the gas-phase oxidative addition Ni(CO)3 + PH3 → NiH(PH2)(CO)3 was studied in ωB97X-D3(BJ) (remark: a species has a lower, rearranged form), where its P···H separation in the product after cleavage of this bond equals 3.77 Å, its MBO of the broken P–H bond in the product equals 0.10, its length of the new nickel–phosphorus bond in the reaction product equals 2.30 Å, its product Mayer bond order for the newly created Ni–P bond equals 0.83, its length of the new nickel–hydrogen bond in the reaction product equals 1.47 Å and its product Mayer bond order for the newly created Ni–H bond equals 0.72.
Within ωB97X-D3(BJ), the gas-phase oxidative addition of PH3 to the acetylacetonate complex Rh(C2H4)2(acac), yielding RhH(C2H4)2(acac)(PH2) (acac: acetylacetonate) is found to have a P···H separation in the product after cleavage of this bond of 2.67 Å, a MBO of the broken P–H bond in the product of 0.03, a length of the new rhodium–phosphorus bond in the reaction product of 2.30 Å, a product Mayer bond order for the newly created Rh–P bond of 1.06, a length of the new rhodium–hydrogen bond in the reaction product of 1.55 Å and a product Mayer bond order for the newly created Rh–H bond of 0.74.